Calculations on untwisted (0°) bilayer GaSe under in-plane interlayer translation from AbbA BccB to AbbA CaaC (site letters run upward through the stack, cations lowercase and anions uppercase) with r2SCAN+rVV10 (remark: not checked against measurements) yield a 2D elastic stiffness c12 (single layer) of 20.4 N/m.
With r2SCAN+rVV10, we obtain for a bilayer of α-In2Se3-type Ga2S3 (fourfold side up) on α-In2Se3-type Ga2S3 (fourfold side down) sliding from AbBcA BaCcB to AbBcA CbAaC stacking (sites lettered from the bottom, anions in capitals) (remark: not checked against measurements) a 2D elastic stiffness c12 (single layer) of 47.9 N/m.